compound  symmetry  system  functional  result
Sc2RuPd  Fm-3m  -  r²SCAN  cell volume per atom 17.0 Å³ per atom
Ag2S3  Immm  -  HSE06  calculated electronic band gap 0.00 eV
YSc3Pd8Cu4  Immm  -1.5% uniaxial strain along [001]  r²SCAN  average DOS within approximately ±0.4 eV of the Fermi level 0.311 states/eV per atom; strain energy 1.722 meV atom⁻¹; uniaxial normal stress (compression negative) -2.215 GPa
AuAg4CuSn4  Pm  +2% biaxial strain in the (001) plane  GGA-PBEsol  cell volume per atom 20.9 Å³ per atom